Computed values

RhSn11Ge3SbO32 (space group C2/m) by r²SCAN -> calculated bandgap 0.15 eV
Ni(BF4)F (space group Pnma) by r2SCAN+U+rVV10 -> calculated bandgap 4.55 eV
Mg4CdS5 (space group I-4), (210) surface by r2SCAN+rVV10 -> IP 6.58 eV
CuCdBeGaTe4 (space group I-4) by r²SCAN -> mass per unit volume 5.72 g/cm³, E_compound − E_competing phases 20 meV atom⁻¹, cohesive energy (E_coh) 3.00 eV per atom
(0001)-oriented Y2O surface (space group P-3m1) by r²SCAN -> surface formation energy 0.70 J/m2
Ge2Ir4O3 (space group P-1) by r²SCAN (remark: the magnetic order is undecided) -> largest site-resolved magnetic moment 0.17 μB, magnetisation μ_0M 0.00 T, absolute DOS spin polarization at E_F 0.00 %, energy advantage of parallel spin alignment over the best alternative arrangement -3 meV per magnetic atom
NaScZr2S6 (space group P-31m) by DD-r2SCANH with spin-orbit coupling -> DD-r2SCANH minimum direct gap minus fundamental gap 0.65 eV
(10-1)-oriented BiSc3Ge6Te12 surface (space group P-1) by r²SCAN -> IP 4.95 eV
Cd2InGaGe2N6 (space group P1), carriers: electrons by HSE06 -> minimum direct CB1–CB2 splitting near the CBM (HSE06, up to 5 eV) 2.63 eV
(20-21)-oriented AuHf3N2 surface (space group P63/mmc) by r²SCAN -> surface formation energy 1.80 J/m2
(010)-oriented HfGe surface (space group Cmcm) by r²SCAN -> WF 4.43 eV
CsBiF6 (cesium hexafluorobismuthate) (space group R-3) by G₀W₀@r2SCAN (with r2SCAN's spin-orbit coupling added) -> calculated direct bandgap E_g,dir (G0W0 with SOC) 7.69 eV, calculated offset of the smallest direct gap above the band gap in G0W0 with SOC 0.17 eV
4H-gallium arsenide by LDA -> formation enthalpy -0.32 eV per atom [measured: GaAs (F-43m): formation enthalpy = -71 kJ/mol, or -0.368 eV/atom (298 K)]
lanthanum zirconate pyrochlore by HSE06 -> calculated smallest direct band-gap energy E_g,dir 5.65 eV, calculated band gap including spin-orbit coupling 5.62 eV, mass per unit volume 6.06 g/cm³, E_compound − E_competing phases -54 meV atom⁻¹ [measured: density = 6.07 g/cm³ (pyrochlore, single crystal, X-ray density, X-ray diffraction)]
Ti7N8 (space group P-43m) by PBEsol -> mass per unit volume 5.05 g/cm³, E_compound − E_competing phases 55 meV atom⁻¹, N(E_F) 0.26 per eV per atom
rocksalt lutetium monohydride by r²SCAN -> magnetic moment 0.00 μ_B/atom
La4O4(O2)3 (space group C2/m) by r²SCAN -> mass per unit volume 5.07 g/cm³, E_compound − E_competing phases 89 meV atom⁻¹, cohesive energy (E_coh) 5.76 eV per atom
Ru4TeSe7 (space group P21) by r2SCAN+rVV10 -> K_0 149 GPa
Cd2Ge2AsP3 (space group C2) by HSE06 -> calculated bandgap 1.35 eV
MgV10Cu7 (space group Amm2) by r²SCAN -> largest site-resolved magnetic moment 1.54 μB, magnetisation μ_0M 0.01 T, absolute DOS spin polarization at E_F 0.00 %
Cs2Ni3C14Bi4 (space group P6/m) by r²SCAN (remark: the magnetic order is undecided) -> largest site-resolved magnetic moment 0.66 μB, magnetisation μ_0M 0.05 T, absolute DOS spin polarization at E_F 9 %, energy advantage of parallel spin alignment over the best alternative arrangement 0.0 meV per magnetic atom
ScOI (scandium oxyiodide) (space group P4/m) by HSE06 -> calculated smallest direct band-gap energy E_g,dir 3.63 eV, mass per unit volume 3.09 g/cm³
Hf4Zr15N20 (space group P-3m1) by r²SCAN -> formation enthalpy -1.81 eV per atom
Ag3SnGe4P6 (space group I-42m) by r²SCAN -> mass per unit volume 5.27 g/cm³, E_compound − E_competing phases 32 meV atom⁻¹, cohesive energy (E_coh) 3.44 eV per atom